First-principles data

formula	space group	case	functional	remark	result	lab value
Si in place of one Ti atom in the top plane of the Si/Ti-terminated C54-TiSi2(131) surface	-	axes a < b < c	rev-vdW-DF2	this method missed its lab check on pure metals	substitutional formation energy E_form (Si supplied by solid silicon, Ti removed to solid titanium) 1.33 eV; solute segregation energy (zero at the corresponding site 4.6 Å deep, negative where this site is more stable) -2.48 eV	-
SiH4 on the clean bixbyite Y2O3(111) surface	-	0.52 intact molecules per nm²	HSE06-D3//r2SCAN+rVV10	not checked against measurements	electronic adsorption energy ΔE_ads, exothermic negative -0.98 eV	-
wz-Al0.67Sc0.33N alloyed with As at an anion fraction of 2.08%	-	fully relaxed, single Al32Sc16N47As SQS	r2SCAN+rVV10	-	mean Born effective charge of arsenic at right angles to the c axis -1.68 e; mean BEC of As along c -2.62 e	-
wurtzite CdSe	P63mc	Hf on Cd's site	r2SCAN+rVV10	-	Q_Bader(Hf), q = +2 2.06 e	-
an isolated pair of neutral Nb and Ag atoms	-	lowest electronic state found, relative to the separate atoms	scalar-relativistic PBE0	not checked against measurements	V(r = 0.3 Å) 11299.2 eV; V(r = 0.35 Å) 7763.3 eV; V(r = 0.4 Å) 5379.4 eV; V(r = 0.45 Å) 3803.8 eV; V(r = 0.5 Å) 2781.8 eV; V(r = 0.6 Å) 1593.2 eV	-
amorphous InGaZnO4 (cooled at 270 K/ps)	-	In atom (bonded to 6 O; 3.61 Å from the defect) at interstitial H (charge -1; as H on metal; nearest metals Ga at 1.6 Å, Zn at 2.5 Å, Zn at 2.8 Å, Ga at 3.1 Å and Ga at 3.2 Å)	DFT (r2SCAN)	such values missed their lab check, which had only other elements; a learned potential made the glass; usually not the lowest form at this charge	¹¹⁵In quadrupolar coupling constant C_Q -133 MHz; quadrupolar asymmetry 0.52	-
hexagonal pentatitanium trisilicide	P6_3/mcm	titanium-on-silicon-site plus silicon monovacancy pair	DFT (r2SCAN)	this method missed its lab check on diffusion in compounds; uses lower magnetic states in which it wasn't relaxed	c-axis migration barrier 2.32 eV; c-axis diffusion activation energy Q, E_f + E_m, stoichiometric composition at 300 °C 5.77 eV; diffusion barrier along [001] with the lowest metastable state along the pathway as the energy zero 2.26 eV	-
polar orthorhombic hafnium dioxide	Pca2_1	nitrogen atom occupying an oxygen lattice site next to interstitial hydrogen, lowest-energy configuration for each charge state	hybrid DFT (HSE06)	not checked against measurements	shift of the defect formation energy on -1.5% hydrostatic volume change, q = -2, Fermi level pinned at the valence band maximum 133 meV; shift of the defect formation energy on +1.5% hydrostatic volume change, q = -2, Fermi level pinned at the valence band maximum -124 meV; ΔE_form (-2% biaxial strain, (001) plane, q = -2, E_F at VBM) 34 meV; ΔE_form (+2% biaxial strain, (001) plane, q = -2, E_F at VBM) -145 meV; formation energy relative to the unstrained crystal at -1% strain under [100] uniaxial stress, charge -2, Fermi energy at the valence band edge -40 meV; formation energy relative to the unstrained crystal at +1% strain under [100] uniaxial stress, charge -2, Fermi energy at the valence band edge 34 meV	-
SiO2 (amorphous, 4.1 surface OH per nm²)	-	W atom (in a molecule with no bond to the surface; bonded to 6 C) of intact adsorbed W(CO)6, at a coverage of 0.69/nm²	PBEsol ΔSCF on r2SCAN+rVV10 geometries	its lab check passed, but had no case like this; one small patch, and a learned potential made the glass; the surface is metastable, as it has a lower form; its calibration, in a metal, may not carry over; less sure for a transition metal in a compound	W 4f7/2 core-electron binding energy (CEBE) from the adsorbate-free substrate's vacuum level on a scale anchored to one measured line 37.48 eV	-
gaseous MoHF4	-	name: tetrafluorohydridomolybdenum	ωB97X-D3(BJ)	-	Hirshfeld charge on Mo 0.96 e; Hirshfeld charge on H -0.05 e; lowest Hirshfeld partial charge on any F atom -0.27 e; most positive Hirshfeld charge on a single F atom -0.18 e; Hirshfeld atomic spin population of molybdenum 0.81; Hirshfeld atomic spin population of hydrogen 0.00	-
Ru at the coherent Σ3 (112)[1-10] twin STGB of Mo (bcc)	-	solute coverage 1.37 atoms/nm²	DFT-PBEsol	the same calculation in r2SCAN missed its lab check	most negative segregation energy among the sites, from the most stable site in bulk Mo (negative = attractive) -0.42 eV	-
perovskite SrTiO3	-	(110) film clamped to the lattice of CaRuO3, space group Imm2	r2SCAN+rVV10	not checked against measurements	proportion of the valence band edge derived from oxygen states 0.97; CBM Ti fraction 0.93	-
a Si dangling bond (backed by two Si and one O) with added O near the interface of HfO2 on Si(001)	-	0.5 Å into the Si from interface 1, the upper (001) face of Si against HfO2	hybrid DFT (HSE06)	one site in one model; the passivant also bonds to other atoms	M_tot (spin) for charge state -1 0.00 μ_B; minimum bond length at the O atom (O–Si bond), charge state -1 1.595 Å; atomic charge of O in the intrinsic atomic orbital basis, charge state -1 -0.93 e	-
monoclinic Mo3Al8	C2/m	V_Al-V_Mo divacancy, angle between the a and c axes of 101°	DFT-PBEsol	the same calculation in r2SCAN missed its lab check on diffusion in compounds; a lower path may exist	migration barrier along b 3.12 eV; activation energy Q for diffusion ∥ b, defect formation energy plus migration barrier, stoichiometric compound at 300 °C 6.10 eV; migration barrier along the b axis relative to the lowest metastable state on the path 2.62 eV; c-axis migration barrier 3.77 eV; c-axis diffusion activation energy Q, E_f + E_m, stoichiometric composition at 300 °C 6.74 eV; diffusion barrier along [001] with the lowest metastable state along the pathway as the energy zero 3.35 eV	-
tetragonal Ga3Co	P4_2/mnm	-	DFT (r2SCAN)	-	lattice parameter along the a axis 6.179 Å; lattice constant c 6.401 Å	a = 6.23, c = 6.431 Å (tetragonal)
CH3C(O)O* dissociation to CH2C(O)O* + H* on O/Ir(111) with 9.7 O atoms/nm²	-	surface cell area 1.03 nm²	rev-vdW-DF2	the barrier may be too high, as the path starts above the reactants' lowest state; the layer rearranges into a higher form than its reference, and a lower one may exist; the search may have missed a lower arrangement of the layer	C-H bond length in the transition state (breaking bond) 2.17 Å; magnitude of the imaginary vibrational wavenumber at the saddle point, slab kept rigid 83 cm⁻¹; net adsorbate charge at the transition state from Bader analysis -0.60 e; zero-point energy contribution to the forward activation barrier -0.15 eV	-